Calculations on InMgSr₆ (I4/mmm) with r2SCAN yield a G of 11.2 GPa, a Young's modulus of elasticity of 27.6 GPa, a Poisson ratio of 0.22, a ρ of 3.04 g cm⁻³, an incompressibility K of 16.7 GPa and a universal anisotropy index A^U of 0.58. With r2SCAN, we obtain for Pt6B (C2/c) a C11 of 273 GPa, a C12 of 240 GPa, a C13 of 238 GPa, a C22 of 284 GPa, a C23 of 227 GPa and a C33 of 269 GPa. Calculations on RhMgLi₂O₄ (P2/m) with r2SCAN yield a 4d orbital population per Rh atom (occupied states) of 7.0, a centre of gravity of the occupied Rh 4d states with respect to the Fermi energy of -3.42 eV, a 2p orbital population per O atom (occupied states) of 5.1 and a centre of gravity of the occupied O 2p states with respect to the Fermi energy of -3.51 eV. With r2SCAN, we obtain for Ba2(CO3)F2 (Pbcn) an average Bader charge of Ba of 1.70 e, an average Bader charge of C of 2.33 e, an average Bader charge of O of -1.34 e and an average Bader charge of F of -0.85 e.